crystal	case	theory	shortest distance from the molecule's O to the surface's W [Å]	shortest distance from the molecule's Mo to the surface's W [Å]	height of the precursor's Mo above the undisturbed layer's top heavy atom [Å]	net Bader charge of the adsorbed molecule [e]
bare W(110)	MoO2Cl2 adsorbed on a full inhibitor layer of bis(dimethylamino)dimethylsilane (bound by SiMe2(NMe2)2 → SiC4H12N* + C2H6N*; 1.3 per nm²), 1.48 nm² cell	r²SCAN+rVV10	2.08	2.65	-1.5	-2.35